Simulation summary

With r²SCAN+rVV10, we obtain for ZB Al0.83Sc0.17N containing 4.17% yttrium (cation basis) (stress-free, Al38Sc8Y2N48 SQS supercell, one configuration) a CN_eff(N) of 3.8 and a d_mean(N), bond length of 1.929 Å.